{"formula": "CeMg2Si2", "sg": "P4/mmm", "xc": "hybrid DFT (HSE06)", "DOS within ~0.4 eV of EF [states/eV per atom]": 0.265, "spin polarization near the Fermi level [%]": 1.69, "largest atomic spin magnetic moment [μB]": 0.982}
{"formula": "Zn6CdO7", "sg": "Imm2", "case": "neutral O vacancy (VO) (site 4 of 4), 28-atom cell, from the pure elements", "xc": "DFT (r2SCAN)", "defect formation energy [eV]": 2.98}
{"formula": "Ag3Au8Sr", "sg": "Cm", "case": "Zn at the Ag position (ZnAg) (next to 3 Ag, 12 Au and 1 Sr), 1 in 9", "xc": "DFT (PBEsol)", "substitution energy [eV]": 0.07}
{"formula": "BaSrSi", "sg": "F-43m", "xc": "DFT (PBEsol)", "remark": "without LO-TO splitting", "highest phonon wavenumber at q = 0 (without LO–TO splitting) [cm^-1]": 167}
{"formula": "Li2BaSiTe4", "sg": "I-42m", "xc": "DFT (PBEsol)", "heat of formation [eV per atom]": -0.88}
{"formula": "WMoSe3Te", "sg": "P-3m1", "case": "I substituting for Te, 1 in 8", "xc": "r²SCAN+rVV10", "substitution energy [eV]": 1.02}
{"formula": "AuAgCs2Br6", "sg": "I4/mmm", "xc": "DFT (r2SCAN)", "heat of formation [eV per atom]": -1.20}
{"formula": "ordered GaP0.75Sb0.25(010)", "sg": "Cm", "case": "4.0 Å film", "xc": "DFT (r2SCAN)", "computed E_gap [eV]": 1.96}